N-type conduction in CdCN₃H₆I₃ (Cc, no. 9) was studied in HSE06 with spin–orbit coupling, where its Seebeck coefficient at 600 K (doping 1e+18 per cm³) equals -475 μV/K, its Seebeck coefficient at 600 K (doping 1e+19 per cm³) equals -281 μV/K, its Seebeck coefficient at 600 K (doping 1e+20 per cm³) equals -118 μV/K and its Seebeck coefficient at 600 K (doping 1e+21 per cm³) equals -59 μV/K. N-type conduction in Au₂SbS₂ (C2/m, no. 12) was studied in HSE06 with spin–orbit coupling, where its Seebeck coefficient at 600 K (doping 1e+18 per cm³) equals -548 μV/K, its Seebeck coefficient at 600 K (doping 1e+19 per cm³) equals -349 μV/K and its Seebeck coefficient at 600 K (doping 1e+20 per cm³) equals -155 μV/K. Free holes in AgAu₃S₂ (R3̄m, no. 166) was studied in r2SCAN with spin–orbit coupling, where its Seebeck coefficient at 600 K (doping 1e+18 per cm³) equals 679 μV/K, its Seebeck coefficient at 600 K (doping 1e+19 per cm³) equals 483 μV/K, its Seebeck coefficient at 600 K (doping 1e+20 per cm³) equals 305 μV/K and its Seebeck coefficient at 600 K (doping 1e+21 per cm³) equals 172 μV/K. Within r2SCAN with spin–orbit coupling, free holes in Nb₂Ru₃Sn₂ (R3m, no. 160) (remark: The undoped crystal's own electrons and holes change the coefficient by 10 μV/K or more up to 10¹⁸ per cm³ at 300 K, up to 10¹⁹ at 600 K and up to 10²⁰ at 900 K, and the second set's often at heavier doping and lower temperature too. Those values, of which some even have their sign reversed, hang on the gap, and on giving electrons and holes the same relaxation time. HSE06 gives these bands a gap of 0.69 eV) is found to have a Seebeck coefficient at 600 K (doping 1e+18 per cm³) of -92 μV/K, a Seebeck coefficient at 600 K (doping 1e+19 per cm³) of 145 μV/K, a Seebeck coefficient at 600 K (doping 1e+20 per cm³) of 266 μV/K and a Seebeck coefficient at 600 K (doping 1e+21 per cm³) of 106 μV/K. N-type conduction in LiScS₂ (R3̄m, no. 166) was studied in HSE06 with spin–orbit coupling, where its Seebeck coefficient at 600 K (doping 1e+18 per cm³) equals -632 μV/K, its Seebeck coefficient at 600 K (doping 1e+19 per cm³) equals -434 μV/K, its Seebeck coefficient at 600 K (doping 1e+20 per cm³) equals -241 μV/K and its Seebeck coefficient at 600 K (doping 1e+21 per cm³) equals -87 μV/K. Within r2SCAN with spin–orbit coupling, free holes in TbPdAs (Pnma, no. 62) (remark: The undoped crystal's own electrons and holes change the coefficient by 10 μV/K or more up to 10¹⁹ per cm³ at 300 K, up to 10²⁰ at 600 K and up to 10²⁰ at 900 K, and the second set's often at heavier doping and lower temperature too. Those values, of which some even have their sign reversed, hang on the overlap, and on giving electrons and holes the same relaxation time. r2SCAN can close a real gap. In the DFT code and without spin-orbit coupling, HSE06 gives these bands no gap) is found to have a Seebeck coefficient at 600 K (doping 1e+18 per cm³) of -6 μV/K, a Seebeck coefficient at 600 K (doping 1e+19 per cm³) of 9 μV/K, a Seebeck coefficient at 600 K (doping 1e+20 per cm³) of 73 μV/K and a Seebeck coefficient at 600 K (doping 1e+21 per cm³) of 34 μV/K. N-type conduction in Sr₄As₂O (I4/mmm, no. 139) was studied in r2SCAN with spin–orbit coupling, where its Seebeck coefficient at 600 K (doping 1e+18 per cm³) equals -450 μV/K, its Seebeck coefficient at 600 K (doping 1e+19 per cm³) equals -257 μV/K and its Seebeck coefficient at 600 K (doping 1e+20 per cm³) equals -99 μV/K. N-type conduction in Rb₄OBr₂ (I4/mmm, no. 139) was studied in HSE06 with spin–orbit coupling, where its Seebeck coefficient at 600 K (doping 1e+18 per cm³) equals -468 μV/K, its Seebeck coefficient at 600 K (doping 1e+19 per cm³) equals -274 μV/K and its Seebeck coefficient at 600 K (doping 1e+20 per cm³) equals -107 μV/K. Electrons in rhombohedral NdOF (R-3m) was studied in HSE06, where its Seebeck coefficient at 600 K (doping 1e+18 per cm³) equals -706 μV/K, its Seebeck coefficient at 600 K (doping 1e+19 per cm³) equals -507 μV/K, its Seebeck coefficient at 600 K (doping 1e+20 per cm³) equals -309 μV/K and its Seebeck coefficient at 600 K (doping 1e+21 per cm³) equals -115 μV/K. N-type conduction in PrRhC₂ (Amm2, no. 38) was studied in r2SCAN with spin–orbit coupling (remark: The undoped crystal's own electrons and holes change the coefficient by 10 μV/K or more up to 10²¹ per cm³ at 300 K, up to 10²¹ at 600 K and up to 10²¹ at 900 K, and the second set's often at heavier doping and lower temperature too. Those values hang on the overlap, and on giving electrons and holes the same relaxation time. r2SCAN can close a real gap), where its Seebeck coefficient at 600 K (doping 1e+18 per cm³) equals -14 μV/K, its Seebeck coefficient at 600 K (doping 1e+19 per cm³) equals -14 μV/K, its Seebeck coefficient at 600 K (doping 1e+20 per cm³) equals -14 μV/K and its Seebeck coefficient at 600 K (doping 1e+21 per cm³) equals -16 μV/K. Within r2SCAN with spin–orbit coupling, n-type conduction in potassium hexacyanoplatinate(IV) (P3̄1m, no. 162) (remark: The electrons are so heavy that they may hop rather than move in bands, which the calculation assumes) is found to have a Seebeck coefficient at 600 K (doping 1e+18 per cm³) of -790 μV/K, a Seebeck coefficient at 600 K (doping 1e+19 per cm³) of -591 μV/K, a Seebeck coefficient at 600 K (doping 1e+20 per cm³) of -392 μV/K and a Seebeck coefficient at 600 K (doping 1e+21 per cm³) of -189 μV/K. Free holes in orthorhombic dicalcium silicide was studied in HSE06 with spin–orbit coupling, where its Seebeck coefficient at 600 K (doping 1e+18 per cm³) equals 535 μV/K, its Seebeck coefficient at 600 K (doping 1e+19 per cm³) equals 342 μV/K, its Seebeck coefficient at 600 K (doping 1e+20 per cm³) equals 159 μV/K and its Seebeck coefficient at 600 K (doping 1e+21 per cm³) equals 45 μV/K. Within HSE06 with spin–orbit coupling, n-type conduction in CoAuS₂ (P6₃/mmc, no. 194) is found to have a Seebeck coefficient at 600 K (doping 1e+18 per cm³) of -723 μV/K, a Seebeck coefficient at 600 K (doping 1e+19 per cm³) of -525 μV/K, a Seebeck coefficient at 600 K (doping 1e+20 per cm³) of -329 μV/K and a Seebeck coefficient at 600 K (doping 1e+21 per cm³) of -151 μV/K. Holes in HoAgSn (P63mc) was studied in r2SCAN with spin–orbit coupling (remark: The undoped crystal's own electrons and holes change the coefficient by 10 μV/K or more up to 10²⁰ per cm³ at 300 K, up to 10²⁰ at 600 K and up to 10²¹ at 900 K, and the second set's often at heavier doping and lower temperature too. Those values, of which some even have their sign reversed, hang on the overlap, and on giving electrons and holes the same relaxation time. r2SCAN can close a real gap. In the DFT code and without spin-orbit coupling, HSE06 gives these bands no gap), where its Seebeck coefficient at 600 K (doping 1e+18 per cm³) equals -25 μV/K, its Seebeck coefficient at 600 K (doping 1e+19 per cm³) equals -25 μV/K, its Seebeck coefficient at 600 K (doping 1e+20 per cm³) equals -24 μV/K and its Seebeck coefficient at 600 K (doping 1e+21 per cm³) equals 14 μV/K. Holes in La2O(CN2)2 (C2/c) was studied in HSE06 with spin–orbit coupling, where its Seebeck coefficient at 600 K (doping 1e+18 per cm³) equals 758 μV/K, its Seebeck coefficient at 600 K (doping 1e+19 per cm³) equals 560 μV/K, its Seebeck coefficient at 600 K (doping 1e+20 per cm³) equals 362 μV/K and its Seebeck coefficient at 600 K (doping 1e+21 per cm³) equals 171 μV/K. Within HSE06 with spin–orbit coupling, n-type conduction in HgC₄N₃H₅Cl₂ (P2₁/m, no. 11) is found to have a Seebeck coefficient at 600 K (doping 1e+18 per cm³) of -592 μV/K, a Seebeck coefficient at 600 K (doping 1e+19 per cm³) of -395 μV/K, a Seebeck coefficient at 600 K (doping 1e+20 per cm³) of -207 μV/K and a Seebeck coefficient at 600 K (doping 1e+21 per cm³) of -69 μV/K. Within HSE06 with spin–orbit coupling, holes in Y2MgZrO6 (P21/c) is found to have a Seebeck coefficient at 600 K (doping 1e+18 per cm³) of 755 μV/K, a Seebeck coefficient at 600 K (doping 1e+19 per cm³) of 557 μV/K, a Seebeck coefficient at 600 K (doping 1e+20 per cm³) of 361 μV/K and a Seebeck coefficient at 600 K (doping 1e+21 per cm³) of 178 μV/K. Within r2SCAN with spin–orbit coupling, free holes in hexagonal tungsten carbide (P6̄m2, no. 187) (remark: The undoped crystal's own electrons and holes change the coefficient by 10 μV/K or more up to 10²¹ per cm³ at 300 K, up to 10²¹ at 600 K and up to 10²¹ at 900 K, and the second set's often at heavier doping and lower temperature too. Those values hang on the overlap, and on giving electrons and holes the same relaxation time. r2SCAN can close a real gap. HSE06 gives these bands no gap) is found to have a Seebeck coefficient at 600 K (doping 1e+18 per cm³) of 22 μV/K, a Seebeck coefficient at 600 K (doping 1e+19 per cm³) of 22 μV/K, a Seebeck coefficient at 600 K (doping 1e+20 per cm³) of 22 μV/K and a Seebeck coefficient at 600 K (doping 1e+21 per cm³) of 24 μV/K. Within HSE06 with spin–orbit coupling, free holes in Sr₂O(CN₂) (R3̄m, no. 166) is found to have a Seebeck coefficient at 600 K (doping 1e+18 per cm³) of 756 μV/K, a Seebeck coefficient at 600 K (doping 1e+19 per cm³) of 558 μV/K, a Seebeck coefficient at 600 K (doping 1e+20 per cm³) of 362 μV/K and a Seebeck coefficient at 600 K (doping 1e+21 per cm³) of 184 μV/K. Free holes in Ba₄AgSb₃O₁₂ (Im3̄m, no. 229) was studied in r2SCAN with spin–orbit coupling (remark: The undoped crystal's own electrons and holes change the coefficient by 10 μV/K or more up to 10¹⁹ per cm³ at 600 K and up to 10²⁰ at 900 K, and the second set's often at heavier doping and lower temperature too. Those values, of which some even have their sign reversed, hang on the gap, and on giving electrons and holes the same relaxation time. r2SCAN usually makes a gap too narrow. HSE06 gives these bands a gap of 1.23 eV), where its Seebeck coefficient at 600 K (doping 1e+18 per cm³) equals -151 μV/K, its Seebeck coefficient at 600 K (doping 1e+19 per cm³) equals 425 μV/K, its Seebeck coefficient at 600 K (doping 1e+20 per cm³) equals 324 μV/K and its Seebeck coefficient at 600 K (doping 1e+21 per cm³) equals 155 μV/K. Within HSE06 with spin–orbit coupling, free holes in Na₂Ga₂GeS₆ (Fdd2, no. 43) is found to have a Seebeck coefficient at 600 K (doping 1e+18 per cm³) of 709 μV/K, a Seebeck coefficient at 600 K (doping 1e+19 per cm³) of 512 μV/K, a Seebeck coefficient at 600 K (doping 1e+20 per cm³) of 319 μV/K and a Seebeck coefficient at 600 K (doping 1e+21 per cm³) of 153 μV/K. Holes in ThB2O5 (C2/c) was studied in HSE06 with spin–orbit coupling, where its Seebeck coefficient at 600 K (doping 1e+18 per cm³) equals 761 μV/K, its Seebeck coefficient at 600 K (doping 1e+19 per cm³) equals 563 μV/K, its Seebeck coefficient at 600 K (doping 1e+20 per cm³) equals 366 μV/K and its Seebeck coefficient at 600 K (doping 1e+21 per cm³) equals 173 μV/K. N-type conduction in Cu₂SiO₃ (Imm2, no. 44) was studied in r2SCAN with spin–orbit coupling (remark: The undoped crystal's own electrons and holes change the coefficient by 10 μV/K or more up to 10¹⁸ per cm³ at 900 K, and the second set's often at heavier doping and lower temperature too. Those values hang on the gap, and on giving electrons and holes the same relaxation time. r2SCAN usually makes a gap too narrow. HSE06 gives these bands a gap of 2.34 eV), where its Seebeck coefficient at 600 K (doping 1e+18 per cm³) equals -522 μV/K, its Seebeck coefficient at 600 K (doping 1e+19 per cm³) equals -326 μV/K, its Seebeck coefficient at 600 K (doping 1e+20 per cm³) equals -147 μV/K and its Seebeck coefficient at 600 K (doping 1e+21 per cm³) equals -42 μV/K. Within r2SCAN with spin–orbit coupling, holes in TaNbO5 (Cc) is found to have a Seebeck coefficient at 600 K (doping 1e+18 per cm³) of 772 μV/K, a Seebeck coefficient at 600 K (doping 1e+19 per cm³) of 574 μV/K, a Seebeck coefficient at 600 K (doping 1e+20 per cm³) of 378 μV/K and a Seebeck coefficient at 600 K (doping 1e+21 per cm³) of 193 μV/K.